Simulation summary

ZrTi3S8 in R-3m was studied in r2SCAN+rVV10, where its volume per atom equals 20.3 Å³ per atom. Ca2Rh3As in R-3m (+0.5% biaxial strain in the (0001) plane) was studied in mBEEF, where its D(E) averaged from about 0.2 eV below to about 0.2 eV above EF equals 0.481 states/eV per atom, its energy difference ΔE with respect to the unstrained lattice equals 0.428 meV atom⁻¹ and its average of the two in-plane principal stresses (tension taken as positive) equals 1.057 GPa. Within hybrid DFT (HSE06), Au2BaSe4Si in I222, orthorhombic is found to have a volume per atom of 28.2 Å³ per atom. the Hf-Zr-In compound Hf2ZrIn in P4/mmm, tetragonal was studied in AM05 (remark: without LO-TO splitting), where its top zone-centre optical mode equals 179 cm^-1.